Calculated properties

Formula	Case	Theory	Remark	Result
a-Ga-Zn-O (cation ratio Ga:Zn = 5:1)	Ga atom (neighbours O at 1.85, 1.87, 1.87 and 1.91 Å; H at 2.02 Å; nearest metal Ga at 3.07 Å; 2.02 Å from the defect) at interstitial H (charge 0; as H on metal; nearest metals Ga at 2.0 Å, Ga at 2.4 Å, Ga at 2.9 Å, Ga at 3.0 Å and Ga at 3.0 Å)	DFT (r2SCAN)	a learned potential made the glass; this method's Ga and In couplings were 30 to 70% too small in two measured radicals; the isotropic part lacks core polarization; this form is never the stable one in HSE06	isotropic ⁶⁹Ga hyperfine interaction A_iso -59.7 MHz; smallest-magnitude principal component of the ⁶⁹Ga HFC tensor -34.2 MHz; intermediate-magnitude ⁶⁹Ga A-tensor principal component -71.0 MHz; largest-magnitude ⁶⁹Ga A-tensor principal component -73.7 MHz
the aqueous cleavage of the In-O bond of In(OH)F(H2O)-OIn(OH)2(H2O) (a cluster model of In2O3) by HF2⁻	3 further explicit waters, etchant at 1 mol/L, a path on which the metal first binds the new group	B3LYP-D4/C-PCM	this method missed its lab check; rough, as its top isn't a saddle; the metal has fewer neighbors than in many solids, so may react far more easily than its film; the metal may hold too few waters; ωB97M-V's barriers on metals are below measured ones; forms with a further bridge, which can be much lower, were left out	free energy rise between the two structures that determine the ωB97M-V barrier (25 °C) 32.3 kJ mol⁻¹